crystal & space group & case & theory & calculated band-gap energy [eV] \\
\hline
WSnS2Se2 & P-3m1 & - & vdW-DF-cx & 0.00 \\
Mn2C & Pnnm & spins up-up-down-down & HSE12 & 0.00 \\
TiNi2Si6 & P-3m1 & -2% biaxial strain in the (0001) plane & HSE06 hybrid DFT & 0.00 \\
RuPt & P4/mmm & +2.25% shear strain between [001] and [100] & DFT (PBEsol) & 0.00 \\
monoclinic C$_2$H$_8$IN & C2/m & - & rVV10 & 4.19 \\
monoclinic Co$_4$AsP$_3$Se$_4$ & Cm & in the Co$_4$AsP$_3$S$_4$ lattice & DFT (PBEsol) & 0.00 \\
orthorhombic Pt$_2$TiW & Cmmm & - & optB86b-vdW+SOC & 0.00 \\
tetragonal AlMg$_3$Pd$_4$ & P4/mmm & ordered P4/mmm structure with 33% unlike-atom pairs & HSE06 hybrid DFT & 0.00 \\
monoclinic C$_6$H$_6$S$_6$ & P2$_1$/c & under uniaxial strain of +0.8% in the [010] direction & r2SCAN+D3(BJ) & 2.53 \\
tetragonal Al$_4$As$_3$Sb & P$\bar{4}$m2 & - & HSE06 hybrid DFT & 1.67 \\
tetragonal CuNa$_5$N$_2$ & I4/mmm & - & vdW-DF-C09 & 0.00 \\
hexagonal SnCdSSe & P6$_3$mc & - & LDA+U & 0.47 \\
tetragonal Zn$_2$Pd$_2$Co$_2$ZrHf & P$\bar{4}$m2 & - & HISS & 0.00 \\
tetragonal Al$_3$CuRh & I4mm & - & WC & 0.00 \\
monoclinic C$_6$H$_{14}$O$_5$ & C2 & at 3 GPa & DD-r2SCANH & 9.88 \\
trigonal GaBP$_2$ & P3m1 & +0.8% biaxial strain parallel to (11$\bar{2}$0) & evGW0@r2SCAN & 0.99 \\
triclinic HfSn$_2$Ge$_3$Se$_{12}$ & P1 & - & HSE06 hybrid DFT & 2.08 \\
tetragonal GaHg$_2$NaS$_4$ & I$\bar{4}$2m & - & r2SCAN meta-GGA & 1.14 \\
orthorhombic AuRb$_4$H$_3$ & Fmmm & in the Cs$_4$AuH$_3$ lattice & MS0 & 2.55 \\
monoclinic Nb$_7$Mo$_3$ & C2/m & - & r2SCAN meta-GGA & 0.00 \\
orthorhombic Al$_2$PtEu & Cmcm & - & HSE12s & 0.00 \\
cubic RuAg & Pm$\bar{3}$m & - & DFT (PBEsol) & 0.00 \\
tetragonal PbCl$_2$F & I4/mmm & - & HSE06 hybrid DFT & 1.61 \\
trigonal V$_2$SnBaO$_8$ & P$\bar{3}$m1 & in the BaTiV$_2$O$_8$ lattice & HSE12 & 5.44 \\